Computed values

## Ta4Sn2MnLi2S9 in R3m, No. 160
LDA, by the generalised Bloch theorem results
spin-spiral period length 2π/q via the generalized Bloch theorem (GBT): 10 Å